Calculated properties

RPBE//rev-vdW-DF2 run on AlHCl* on Al-terminated D0₂₃ (tI16) ZrAl3(110) (remark: the same calculation in rev-vdW-DF2 missed its lab check) finished: formation energy using bulk aluminum and the gas-phase HCl molecule as references = -1.55 eV
GGA-PBEsol run on amorphous InGaZnO4 slab bearing 6.9 OH per square nanometer of surface, band of the O-H stretch of OH bonded to Ga and In (one mode per cell) at the reacting site after the step O-H* + O-SiH2(NHtBu)* → (O)2SiH2* + tBuNH2 (earlier: SiH2(NHtBu)2 binds at O-H and loses NHtBu as tBuNH2), 1.2 nm² per periodic cell (remark: not checked against measurements; one small patch, and a learned potential made the glass; the product may have lower forms; rough, from few k-points) finished: IR intensity per cell summed over both in-plane directions = 45 km/mol
LAK on r2SCAN geometries run on amorphous indium zinc oxide with an atomic In:Zn ratio of 1:5, 60 Zn atoms, pristine, quenched model 3 (remark: such values missed their lab check; a learned potential made the glass) finished: mean absolute ⁶⁷Zn NQCC (C_Q) over all Zn nuclei = 20.8 MHz, mean absolute ⁶⁷Zn quadrupolar coupling constant C_Q over the 53 sites coordinated by 4 O atoms = 20.1 MHz, mean absolute ⁶⁷Zn quadrupolar coupling constant C_Q over the 6 sites coordinated by 5 O atoms = 21.1 MHz
r²SCAN run on GaAs, N interstitial, charge 0, C2v symmetry, local vibrational mode: the 2nd highest of 3 finished: proportion of the vibrational mode's kinetic energy localised on the nitrogen of the defect = 0.91, kinetic energy fraction of the mode localized on the larger contributor of the 2 Ga neighbors at 1.91 Å from the defect N = 0.04, squared amplitude of the normalised mass-weighted eigenvector on a Ga atom 1.91 Å from the defect N, smaller of 2 such values = 0.04, angular deviation from ⟨110⟩ of the motion of the nitrogen atom in the defect = 3 °